First-principles data

r²SCAN+U predicts that a (10-110) slab of MgVO2 (space group R-3m) (O termination above MgV) has an E − E_VBM of occupied surface states of 0.17 eV, an unoccupied surface-state depth (E_c − E_ss) of 1.62 eV and a scalar surface stress ½ Tr f (positive if tensile) of 0.8 N/m. DFT-r2SCAN predicts that a (010) slab of Ba4Ga2O7 (space group P2_1/c) (Ba termination above Ba2O) has an E − E_VBM of occupied surface states of 0.28 eV and a scalar surface stress ½ Tr f (positive if tensile) of 0.4 N/m. r²SCAN+U predicts that a (10-10) slab of BaSrVF6 (space group P-31c) (Sr (out of SrVF2) termination above 2 F, VF2 (out of SrVF2) and 2 F) has an E − E_VBM of occupied surface states of 0.62 eV and a scalar surface stress ½ Tr f (positive if tensile) of 0.2 N/m. DFT-r2SCAN gives the (10-1) surface of BaP2O6 (space group P21/c) (ending in 2 O over O) an E − E_VBM of occupied surface states of 0.57 eV and a scalar surface stress ½ Tr f (positive if tensile) of 0.2 N/m.